DFT results

At the RPBE on r²SCAN geometries level, a primary knock-on germanium atom in ordered Si0.5Ge0.5 (F-43m) (bonded to 4 Si, 144-atom cell at 0 K, kicked along [0.32 -0.48 1], 26° from pointing at a bonded neighbour, on a line that passes 1.1 Å from the Si atom 2.2 Å ahead, one trajectory after a recoil of 17.2 eV) (remark: not checked against measurements) shows a total formation energy of the relaxed residual defects of 5.65 eV.